{"compound": "ZrCuSiAs-type LaZnAsO", "system": "temperature: 300, bands: hse06, carriers: electrons, doping: 19", "method": "perturbation theory (r²SCAN)", "optical dielectric constant (AMSET input)": 8.8}
{"compound": "Bi₂OSe₂", "space_group": "P4/nmm", "system": "temperature: 900, bands: hse06, carriers: holes, doping: 19", "method": "perturbation theory (r²SCAN)", "optical dielectric constant (AMSET input)": 16.7}